Crystal	Case	Method	Remark	d_I-Si [angstrom]	Height h above the top non-H atom of the adsorbate-free slab [angstrom]
amorphous Al2O3 with 7.2 OH per nm²	I atom (in I3Si; bonded to Si; one of 3 alike) of reacted SiI4 (split into I3Si (on O) and I (with no bond to the surface)), coverage 0.90 per nm²	r2SCAN+rVV10	one small patch, and a learned potential made the glass; the surface is metastable, as it has a lower form; other products may be lower	2.41	0.5